amorphous InGaZnO4 of low density (5.24 g/cm³), Ga atom (bonded to 4 O at 1.78 to 1.92 Å), defect-free, quenched sample 4 by LAK on r²SCAN geometries (remark: such values missed their lab check; a learned potential made the glass) -> ⁷¹Ga NMR quadrupolar coupling parameter C_Q -26.5 MHz